DFT results

ordered Ta0.75Nb0.25C (space group Pm-3m, #221), neutral Nb vacancy (VNb), periodic cell with 32 atoms by PBE => average outward displacement of the defect's nearest neighbors 0.008 Å, largest displacement magnitude among host-lattice atoms 0.060 Å
HfSnS4 (space group Imma, #74), neutral Hf-on-Sn antisite (HfSn), periodic cell with 24 atoms by r2SCAN => average outward displacement of the defect's nearest neighbors -0.028 Å, largest displacement magnitude among host-lattice atoms 0.068 Å
La7RuPdTe2 (space group Cm, #8), neutral La vacancy (VLa) (site 7 of 7), periodic cell with 33 atoms by LDA => average outward displacement of the defect's nearest neighbors 0.172 Å, largest displacement magnitude among host-lattice atoms 0.646 Å
ordered Sn0.2Si0.8C (space group P3m1, #156), neutral Si vacancy (VSi) (site 2 of 4), periodic cell with 40 atoms by PBEsol => average outward displacement of the defect's nearest neighbors 0.258 Å, largest displacement magnitude among host-lattice atoms 0.308 Å
Ta3NbSi4C8 (space group P3m1, #156), neutral Nb-on-Si antisite (NbSi) (site 2 of 4), periodic cell with 48 atoms by PBE => average outward displacement of the defect's nearest neighbors 0.146 Å, largest displacement magnitude among host-lattice atoms 0.201 Å
rock-salt YSb (space group Fm-3m), neutral Sb vacancy, 32-atom cell by PBEsol => average outward displacement of the defect's nearest neighbors 0.032 Å, largest displacement magnitude among host-lattice atoms 0.032 Å
Sn2SiC (space group R3m, #160), neutral Sn vacancy (VSn) (4-fold site), periodic cell with 28 atoms by LDA => average outward displacement of the defect's nearest neighbors -0.535 Å, largest displacement magnitude among host-lattice atoms 0.685 Å
MgZnSe2 (space group P3m1), neutral Zn-on-Mg antisite (site 2 of 3), 36-atom cell by PBEsol => average outward displacement of the defect's nearest neighbors -0.093 Å, largest displacement magnitude among host-lattice atoms 0.106 Å
Mn2Co21B6 (space group Fm-3m, #225), neutral Mn-on-Co antisite (MnCo) (12-fold site), periodic cell with 29 atoms by PBE => average outward displacement of the defect's nearest neighbors 0.027 Å, largest displacement magnitude among host-lattice atoms 0.027 Å
MoCr3B4 (space group Amm2, #38), neutral Cr vacancy (VCr) (site 1 of 2), periodic cell with 24 atoms by PBEsol => average outward displacement of the defect's nearest neighbors -0.028 Å, largest displacement magnitude among host-lattice atoms 0.057 Å
Pd2Si (space group P31m, #157), neutral Si vacancy (VSi) (site 2 of 2), periodic cell with 27 atoms by PBEsol => average outward displacement of the defect's nearest neighbors -0.047 Å, largest displacement magnitude among host-lattice atoms 0.216 Å
MgGeN2 (space group R-3m, #166), neutral Mg vacancy (VMg), periodic cell with 28 atoms by PBE => average outward displacement of the defect's nearest neighbors 0.074 Å, largest displacement magnitude among host-lattice atoms 0.074 Å